Calculated properties

Within transition-state theory on optB88-vdW//r2SCAN+rVV10, the reaction C7H18NSi* → CH2* + C6H16NSi* at a full inhibitor layer of (diethylamino)trimethylsilane (bound by SiMe3(NEt2) → SiC7H18N* + ½ H2; 2.0 per nm²) on clean W(110) (surface cell area 1.48 nm²) (remark: r2SCAN+rVV10 missed its lab check on layers' densities and losses; with estimated vibrations) is found to have an Arrhenius activation energy for the forward reaction (250 °C) of 0.08 eV, a decadic logarithm of the rate constant for the forward step in s⁻¹ at 250 °C of 11.9 and a log10(forward TOF / s⁻¹) at 250 °C, without the back reaction of 11.9.